missing O atom near the interface of amorphous SiO2 with amorphous InGaZnO4, 5.9 Å into the amorphous SiO2 from interface 2, total charge 0, reaction: Si-Si + HF → Si-F + H-Si / RPBE (remark: one path at one site in one model; may include a change elsewhere in the stack; not checked against measurements) / reverse barrier 1.62 eV
low-density amorphous InGaZnO4 (4.75 g/cm³), Ga atom (neighbours O at 1.79, 1.82, 1.82 and 1.92 Å; nearest metal Zn at 2.94 Å; 2.55 Å from the defect) at interstitial H (charge +1; as a hydroxyl; nearest metals Ga at 2.6 Å, In at 2.8 Å, Ga at 2.9 Å, Zn at 3.0 Å and Zn at 3.4 Å) / HSE06 on r2SCAN geometries (remark: such values missed their lab check; a learned potential made the glass) / quadrupole coupling C_Q of ⁷¹Ga 25.8 MHz / field-gradient asymmetry η 0.19
Ir(s) formation from IrF6(g) and 3 SiH(CH3)3(g) with 3 SiF(CH3)3(g) and 3 HF(g) as by-products / r2SCAN+rVV10//rev-vdW-DF2 (remark: this method missed its lab check, putting depositions too far uphill) / electronic reaction energy -10.31 eV / reaction free energy with each gas at 1 bar (200 °C) -11.51 eV / reaction free energy with each gas at 1 bar (300 °C) -11.79 eV / reaction free energy with each gas at 1 bar (400 °C) -12.07 eV
otherwise H-covered 3C-SiC(001)-2×1, band of the C-C stretch of CH bonded to C and Si (one mode per cell) at the reacting site after the step C2H2(g) → C2H2* (at the two atoms of one dimer (bare Si and bare Si)), A_cell = 1.5 nm² / r2SCAN+rVV10 (remark: the product may have lower forms) / mean length of the stretching bonds 1.360 Å / Cartesian force constant between the bond's two atoms (along the bond) 44.8 eV/Å²
reactant adduct in the vapor-phase ligand-exchange step MoOF4 + AlH(CH3)2 → MoH(O)F3 + Al(CH3)2F, spin multiplicity 1 / ωB97X-V / Al-F distance (bond that the reaction forms) 1.88 Å / Al-F Mayer bond order (bond that the reaction forms) 0.45
alpha-Al2O3 in R-3c, interstitial Al, charge 0, spin 1/2, about C3 symmetry, nucleus: Al with 3 O at 1.81 Å, part of the defect and with the most spin / r2SCAN on HSE06 geometries (remark: the state is in doubt) / quadrupole coupling eQVzz/h of ²⁷Al 4.31 MHz / net spin on the atom (in its Voronoi cell) 0.321 electrons
Al (aluminum) in Fm-3m, tensile loading in the [110] direction, uniaxial stress state / RPBE (remark: not checked against measurements) / engineering tensile strain at the peak stress 15 %
the gas-phase dissociative electron attachment e⁻ + Co(MeCp) → Co⁻ + MeCp / CCSD(T)//ωB97X-D3(BJ) (remark: not checked against measurements) / thermochemical threshold energy at 0 K 2.26 eV